Computed values

SrPdCuGe2 in No. 119 was studied in r²SCAN, where its temperature coefficient of resistance (TCR) at 300 K equals 0.35 % per K, its electrical resistivity at 77 K equals 4.6 micro-ohm cm, its 8 nm wire resistivity at 300 K along the best of three axes equals 28 micro-ohm cm, its current-weighted electron mean free path at 300 K equals 5.8 nm, its Drude lifetime τD at T = 300 K equals 7.0 fs and its electronic contribution to the thermal conductivity at 300 K (Wiedemann–Franz law) equals 32 W/(m·K).
Mg5MnSe6 in No. 12 was studied in HSE06, where its ion-clamped dielectric constant equals 6.22, its index of refraction equals 2.49, its birefringence magnitude equals 0.002, its electronic zero-frequency reflectivity R(0) equals 0.183 and its electronic polarizability equals 37.2 Å³ per formula unit.
Within r2SCAN + spin-orbit coupling, holes in Zn2ScSbO6 in No. 146 is found to have a Seebeck coefficient at 600 K and a carrier concentration of 1e+18 cm⁻³ of 827 μV/K, a Seebeck coefficient at 600 K and a carrier concentration of 1e+19 cm⁻³ of 629 μV/K, a Seebeck coefficient at 600 K and a carrier concentration of 1e+20 cm⁻³ of 430 μV/K and a Seebeck coefficient at 600 K and a carrier concentration of 1e+21 cm⁻³ of 234 μV/K.
Within r²SCAN, Bi5CuS8 in No. 5 (temp. 300 K) is found to have a lattice thermal conductivity (kL) of 1.2 W/(m·K), an isotopically pure lattice thermal conductivity of 1.2 W/(m·K), a polycrystalline lattice thermal conductivity (100 nm grain size) of 0.98 W/(m·K), a phonon thermal diffusivity Dph of 0.76 mm²/s, a volumetric heat capacity at constant volume of 1.58 MJ/(m³ K) and a heat-capacity-weighted anharmonic phonon linewidth as a percentage of frequency of 6.6.
Within r²SCAN, La3Al5O12 garnet is found to have a maximum phonon wavenumber of 804 cm⁻¹, a phonon band centre of 403 cm⁻¹, a ΘD from the first moment of the phonon DOS of 773 K, a largest phonon band gap of 36 cm⁻¹, a zero-point vibrational energy of 74.9 meV atom⁻¹ and a cv at 298 K of 0.485 J/(g K).
Within HSE06 + spin-orbit coupling, negative charge carriers (e⁻) in BiAlO3 in No. 26 is found to have a (PF/τ)_max (300 K) of 4.8 ×10¹⁰ W/(m K² s), a (PF/τ)_max (600 K) of 13 ×10¹⁰ W/(m K² s) and a (PF/τ)_max (900 K) of 24 ×10¹⁰ W/(m K² s).
BaAg2GeSe2S2 in C2 was studied in r2SCAN+rVV10, where its computed smallest valence-to-conduction band separation at the same k-point equals 0.75 eV.
Sn3Se2S2 in No. 12 (temp. 600 K) was studied in r2SCAN+rVV10, where its 100 × F_cubic/F_harmonic at classical thermal displacements equals 26, its four-phonon scattering as a percentage of all scattering of heat-carrying phonons equals 22 and its percentage of κ_lat carried by phonon coherences equals 11.
Within r2SCAN + spin-orbit coupling, holes in calcium magnesium disilicate in No. 15 (remark: The holes are so heavy that they may hop rather than move in bands, which the calculation assumes) is found to have a (PF/τ)_max (300 K) of 12 ×10¹⁰ W/(m K² s), a (PF/τ)_max (600 K) of 14 ×10¹⁰ W/(m K² s) and a (PF/τ)_max (900 K) of 14 ×10¹⁰ W/(m K² s).
Within HSE06 + spin-orbit coupling, negative charge carriers (e⁻) in hexagonal diyttrium dioxide sulfide is found to have a (PF/τ)_max (300 K) of 6.7 ×10¹⁰ W/(m K² s), a (PF/τ)_max (600 K) of 22 ×10¹⁰ W/(m K² s) and a (PF/τ)_max (900 K) of 42 ×10¹⁰ W/(m K² s).
sulvanite-type Cu3TaS4 in P-43m (at 600 K) was studied in r²SCAN, where its 50% quantile of the κL-weighted phonon frequency distribution equals 37 cm⁻¹ and its 90% quantile of the κL-weighted phonon frequency distribution equals 69 cm⁻¹.
Heusler Ru2MnSn was studied in PBEsol, where its bulk resistivity at room temperature equals 42.0 micro-ohm cm.
Within r2SCAN+rVV10, BaSn3Te4 in No. 65 (remark: has imaginary modes; without LO-TO splitting) is found to have a top zone-centre optical mode of 123 cm⁻¹.
Within r²SCAN, ordered CuIn0.5Ga0.5S2 in No. 82 is found to have a lattice dilation term of the bandgap temperature coefficient at 300 K of -0.11 meV/K, a thermal-expansion term of the zero-point band-gap renormalisation of -27 meV and a thermal expansion contribution to the band gap renormalization at 300 K (including zero-point expansion) of -46 meV.
Sr2ThH8 in No. 71 was studied in r²SCAN, where its maximum phonon wavenumber equals 1320 cm⁻¹, its phonon band centre equals 672 cm⁻¹, its ΘD from the first moment of the phonon DOS equals 1289 K, its largest phonon band gap equals 309 cm⁻¹, its zero-point vibrational energy equals 125.0 meV atom⁻¹ and its cv at 298 K equals 0.316 J/(g K).
silver chromium diselenide in No. 160 was studied in r2SCAN and HSE06, where its highest polar LO phonon frequency equals 272 cm⁻¹.